Calculated properties

We ran r2SCAN + spin-orbit coupling on Ca2LaNbO6 (R3) and found that its valence spin splitting is 55 meV and its conduction spin splitting is 39 meV.

When NH₄PO₂F₂ (Pnma) is calculated with r2SCAN + spin-orbit coupling, the valence spin splitting is 0.00 meV, the valence spin splitting coefficient α is 0.00 eV Å, the conduction spin splitting is 0.00 meV and the conduction spin splitting coefficient α is 0.00 eV Å.

We ran r2SCAN + spin-orbit coupling on strontium zirconium oxide (SrZrO₃) (P4/mbm) and found that its valence spin splitting is 0.00 meV, its valence spin splitting coefficient α is 0.00 eV Å, its conduction spin splitting is 0.00 meV and its conduction spin splitting coefficient α is 0.00 eV Å.

We ran r2SCAN + spin-orbit coupling on Th(TeO3)2 (P21/c) and found that its valence spin splitting is 0.00 meV, its valence spin splitting coefficient α is 0.00 eV Å, its conduction spin splitting is 0.00 meV and its conduction spin splitting coefficient α is 0.00 eV Å.

When Ra₂PoSe₂ (I4/mmm) is calculated with r2SCAN + spin-orbit coupling, the valence spin splitting is 0.00 meV, the valence spin splitting coefficient α is 0.00 eV Å, the conduction spin splitting is 0.00 meV and the conduction spin splitting coefficient α is 0.00 eV Å.

When WO2F2 (Pmc21) is calculated with r2SCAN + spin-orbit coupling, the valence spin splitting is 0.00 meV, the conduction spin splitting is 120 meV and the conduction spin splitting coefficient α is 0.74 eV Å.

We ran r2SCAN + spin-orbit coupling on TaAgS₃ (P2₁/m) and found that its valence spin splitting is 0.00 meV, its valence spin splitting coefficient α is 0.00 eV Å, its conduction spin splitting is 0.00 meV and its conduction spin splitting coefficient α is 0.00 eV Å.

When ZnHgSe₂ (Pnma) is calculated with r2SCAN + spin-orbit coupling, the valence spin splitting is 0.00 meV, the valence spin splitting coefficient α is 0.00 eV Å, the conduction spin splitting is 0.00 meV and the conduction spin splitting coefficient α is 0.00 eV Å.